Computed values

Q: What does r²SCAN+rVV10 give for rhombohedral ZnTiO3 [R-3c, rhombohedral]?
A: The net moment is 0.0 μB per atom.

Q: What does r²SCAN+U give for monoclinic Mg2Zn3Ti5O15 [Cc, monoclinic]?
A: The net moment is 0.0 μB per atom.

Task: estimate the r²SCAN result for α-SrBr2.
Answer: net moment 0.0 μB per atom

Task: estimate the r²SCAN result for Sc2CuN [P4/nmm] (remark: the magnetic order is undecided).
Answer: net moment 0.1 μB per atom